Calculated properties

formula  symmetry  theory  reflectance (λ = 450 nm) [%]  reflectance (λ = 550 nm) [%]  reflectance (λ = 633 nm) [%]  reflectance (λ = 650 nm) [%]
AlMn2V  P4/mmm, #123  r2SCAN  51  49  50  51
Al2Cu2Zr  P4/nmm, #129  r2SCAN  45  44  45  45
AlPtTa6  Pm-3, #200  r2SCAN  58  64  63  64
Nd2RhSi3  P6/mmm, #191  r2SCAN  42  46  49  49
Ca6RuSr2  Fm-3m, #225  r2SCAN  63  57  59  59
Ag2Au4Sn3  C2/m, #12  r2SCAN  63  65  69  70
Ge2Pd4Y  P42/mnm, #136  r2SCAN  53  55  59  61
N4Sc3Ti  Cmmm, #65  r2SCAN  27  23  12  10
O9ScSr3Ta2  P-3m1, #164  r2SCAN  8  4  4  3
CaCuZn4  Pmma  r2SCAN  66  63  67  68
Mg4NiPd2  R-3m, #166  r2SCAN  62  67  66  67
RuSn4  I4/mmm, #139  r2SCAN  53  49  47  45